DFT results

PBEsol run on H–Si(100)(2×1) with one Si–H bond per dimer atom, band of the antisymmetric C-H stretch of CH3 bonded to O (the lower in wavenumber of 2 such; 2 modes per cell) at the reacting site after the step Si-H* + Si(nPr)(OMe)3 → Si-Si(nPr)(OMe)2* + MeOH, cell area 1.2 nm² (remark: the product may have lower forms) finished: ω_harm (intensity-weighted mean) = 2963 cm^-1